Calculated properties

At the HSE level, a neutral Rh-on-Au antisite (5-fold site) in La$_2$RhAu$_3$Zn$_4$ [P-4m2] (pure-element reservoirs, 30-atom supercell) (remark: doubtful: it includes the strain energy of another functional's geometry) shows a formation energy E$_f$ of -0.23 eV. At the r²SCAN level, a neutral Cu vacancy in Sc4Cu2ZnAl [R-3m] (32-atom cell, from the pure elements) shows a formation energy E$_f$ of 1.42 eV. At the GGA-PBEsol level, a neutral Cu-on-Ni antisite (next to 1 Cu and 11 Ni) in Ni$_8$Cu [I4/mmm] (Ni-rich environment, 27 atoms per supercell) shows a formation energy E$_f$ of -0.09 eV. At the r²SCAN level, a neutral Ga monovacancy in In$_4$Ga$_2$P$_3$Sb$_3$ [C2] (pure-element reservoirs, 24-atom supercell) shows a formation energy E$_f$ of 2.68 eV. At the r²SCAN+SOC level, a neutral Cu-on-Au antisite (next to 4 Au and 8 Cu) in Au$_3$Cu$_5$ [Cmmm] (Cu-rich environment, 32 atoms per supercell) (remark: doubtful: it includes the strain energy of another functional's geometry) shows a formation energy E$_f$ of -0.01 eV. According to GGA-PBEsol, a neutral Cr monovacancy (site 2 of 3) in Cr$_3$NbTi$_2$N$_6$ [P3m1] (pure-element reservoirs, 48-atom supercell) has a formation energy E$_f$ of 1.18 eV. At the mBEEF level, a neutral Si-on-Ge antisite in Ni$_5$GeSi [P4/mmm] (pure-element reservoirs, 28-atom supercell) (remark: doubtful: it includes the strain energy of another functional's geometry) shows a formation energy E$_f$ of -0.38 eV. At the HSE level, a neutral Mg-on-Si antisite (4-fold site) in Ba2MgAu4Si3 [P-4m2] (40-atom cell, from the pure elements) (remark: doubtful: it includes the strain energy of another functional's geometry) shows a formation energy E$_f$ of -0.18 eV.